Calculated properties

- gaseous Pt(CO)2(CNMe), name: dicarbonyl(methyl isocyanide)platinum: ωB97X-D3(BJ) min. Pt-C distance (centre to ligand) 1.924 Å, longest Pt–C distance from the central atom to a ligand 2.008 Å, narrowest C–Pt–C angle 119 °, max. bond angle C-Pt-C 123 °
- a free-standing (100) film of 6 cation layers cut from monoclinic (P21/c) ZrO2, with 2 × (O added as a peroxide) on each face per 28 Å² cell: one-shot HSE06 on r²SCAN+rVV10 orbitals and geometries (remark: this method missed its lab check; the k-mesh can miss a band edge) ionisation energy from the bulk band edge (mean of both faces) 9.86 eV
- bare Ru(0001) surface, benzenethiol adsorbed, 1.01 nm² cell: optB88-vdW//r²SCAN+rVV10 (remark: not checked against measurements) molecular adsorption energy (negative if bound) -2.77 eV
- bare Cu(111) surface, bis(ethylcyclopentadienyl)ruthenium adsorbed on a full inhibitor layer of hexafluoroacetylacetone (enol) (bound by Hhfac → C5HO2F6* + ½ H2; 2.7 per nm²), less one molecule per cell,, 1.48 nm² cell: r²SCAN+rVV10 (remark: the inhibitors move aside, over an unknown barrier) shortest carbon–copper distance, from the molecule to the surface 2.55 Å, h(Ru) of the precursor above the uppermost heavy atom of the unperturbed layer -0.6 Å, Bader net charge of the adsorbate 0.12 e